Computed values

HLE16 gives a B_Si center in Ba3SiO5 (tribarium silicate) in #140 (1 of 8 replaced) a net spin moment of the cell of 0.998 μB and a largest spin moment on one atom of 0.140 μB.
DFT (r2SCAN) gives a Bi_Sn center in Sn2CoTa6 in #157 (1 of 6 replaced) a density of states within about 0.4 eV of the Fermi level of 0.592 states/eV per atom.
DFT (r2SCAN) predicts that the (100) surface of Au2Cu in Pnma (8.3 Å film) has a density of states within about 0.2 eV of the Fermi level of 0.304 states/eV per atom.
PET-OMat-S+D3(BJ) (machine-learned potential) predicts that In2AgNaTe4 in #121 has a formation energy of -0.33 eV/atom.
DFT (r2SCAN) predicts that a neutral V_Pd center (next to 3 Tl and 6 Y) in TlPdY in #157 (periodic cell with 27 atoms) has a density of states within about 0.4 eV of the Fermi level of 0.595 states/eV per atom.
WC gives ZnCu5Sc6 in #65 a theoretical band gap of 0.00 eV.
DFT (r2SCAN) predicts that ZnGa2Po3Te in Cm has an energy of mixing from ZnGa2Po4 and ZnGa2Te4 in the Fmm2 structure of 0.641 meV/atom.
HSE12 predicts that Pd2Pt5Ni3Ru2 in #44 has a spin polarisation near the Fermi level of -29.41 % and a largest spin moment on one atom of 2.212 μB.
PET-OMat-S (machine-learned potential) gives a Bi_Se center (site 1 of 3) in Zn5Be2S4Se3 in #160 (1 of 9 replaced) a substitution energy of 3.42 eV.
When bulk AlAu2 (phase not stated) is measured, the band gap is 0 eV (metallic, no gap). HISS gives a (100)-oriented surface of MoSi2-type AlAu2 (film 11.7 angstroms in thickness) a theoretical band gap of 0.00 eV.
hybrid DFT (HSE06) gives NiCdC2O6 in #148 a theoretical widest gap near the Fermi level of 5.191 eV, a theoretical gap between filled and empty levels of 5.191 eV and a largest spin moment on one atom of 1.772 μB.
DFT (r2SCAN) predicts that a (110)-oriented surface of ScY2Mg in #123 (film 7.4 angstroms in thickness) has a work function of 3.14 eV.
PBEsol+DMFT gives a neutral Vac_V center in Ga4V2Ca in #139 (periodic cell with 28 atoms) a largest lasting moment of a d shell in the paramagnet of 1.554 μB and a largest instantaneous moment of a d shell of 2.424 μB.
Stillinger-Weber (force field) gives Zn4Hg4TeSSe6 in Pm a bulk modulus of 62 GPa.
HSE06+D3 gives SiGe3S4Se4 in #1 a volume of 27.3 Å³/atom.
DFT (PBEsol) predicts that Ca2Ag3AuSi2S8 in P2 has a formation energy of -0.81 eV/atom.
r²SCAN+rVV10 gives a (001)-oriented surface of OsSi2 (osmium disilicide) in #64 (film 10.3 angstroms in thickness) a work function of 5.04 eV.
DFT (PBEsol) predicts that a neutral V_Zr center (site 1 of 2) in Ti2Zr3N5 in #139 (periodic cell with 50 atoms) has a density of states within about 0.4 eV of the Fermi level of 0.356 states/eV per atom.
rMS-RPBEl predicts that the (110) surface of Y3AgZn2 in P4/mmm (10.0 Å film) (remark: doubtful: it includes the strain energy of another functional's geometry) has a surface energy of 1.06 J/m2.
DFT (PBEsol) gives TaNb3Co8Al4 in Pm-3m a formation energy of -0.45 eV/atom.
OFR2 predicts that a neutral Se-on-Pb antisite (site 5 of 5) in Mg2Pb5S5Se2 in Cm (42-atom cell, from the pure elements) (remark: doubtful: it includes the strain energy of another functional's geometry) has a formation energy of 2.32 eV.
DFT (r2SCAN) predicts that a (010)-oriented surface of imiterite HgAg2S2 (film 7.9 angstroms in thickness) has an ionization energy of 5.42 eV.
DFT (r2SCAN) predicts that Os2LaB2 in #70 has a density of states within about 0.4 eV of the Fermi level of 0.412 states/eV per atom.
DFT (LDA) gives a (11-20)-oriented surface of LaCaPTe in #160 (film 19.5 angstroms in thickness) an ionization energy of 4.13 eV.
When BaTiO3 (tetragonal, P4mm) is measured, the smallest direct gap is 3.05 eV (single crystal, 298 K, from k^2 extrapolation, optical absorption edge). DFT (PBEsol) predicts that BaTiO3 (BTO) in #11 has a theoretical smallest direct gap of 3.754 eV.
In the lab, CsPbBr3 (Pnma) shows a Young's modulus of 15.8 GPa. DFT (r2SCAN) gives CsPbBr3 (cesium lead tribromide) in #63 a shear modulus (Hill average) of 7.18 GPa, a Young's modulus (Hill average) of 18.91 GPa, a Poisson's ratio (Hill average) of 0.317, a longitudinal speed of sound in a polycrystal of 2.324 km/s, a transverse speed of sound in a polycrystal of 1.204 km/s and an elastic Debye temperature of 118.4 K.
rMS-RPBEl gives the (11-20) surface of CdHg3S2Te2 in R3m (10.9 Å film) an electron affinity of 4.46 eV.
hybrid DFT (HSE06) predicts that the (11-20) surface of HgAlSCl in P3m1 (5.4 Å film) has an electron affinity of 3.59 eV.
DFT (r2SCAN) gives a (100)-oriented surface of Cu2Ni5Ti in #139 (film 5.4 angstroms in thickness) a mean distance to the nearest neighbour of 2.437 Å, a distance between the film's outermost nuclei of 3.625 Å and a shortest distance between two atoms of 2.406 Å.
PET-OMat-S (machine-learned potential) predicts that a neutral Nb_Mo center in MoV2Nb in #123 (32-atom supercell, referenced to the pure elements) has a formation energy of 0.43 eV.
SCAN gives a neutral V_Sb center (5-fold site) in SnHf2Sb3 in #115 (24-atom supercell, referenced to the pure elements) (remark: doubtful: it includes the strain energy of another functional's geometry) a formation energy of 2.69 eV.
hybrid DFT (HSE06) predicts that CaMnSb2 in P4/nmm (remark: not the ground state) has a net magnetic moment of 1.12 μB/atom.